TM predicts that Ga₂AlB₂N₅ in Imm2, #44 (under +5.4% shear between [010] and [001]) (remark: doubtful) has an average electron effective mass of 0.43 m_0. HSE06 gives Na₂ScSbS₄ in P2/m, #10 an average electron effective mass of 0.81 m_0.